Computed values

compound  case  theory  remark  mean reaction energy (from zero up to this coverage) [eV]  mean reaction energy (from 5.9 per nm² up to this coverage) [eV]
adatom–rest-atom Si(111)(2×2) dosed from the pristine state to 7.8 adsorbed HF per nm²  reaction HF(g) → HF(surface, split or whole), surface area of 1.53 nm² per cell  rev-vdW-DF2//r2SCAN+rVV10  r2SCAN+rVV10 missed its lab check on metals; a rebuilt layer, which a real surface needn't reach  -2.08  -0.69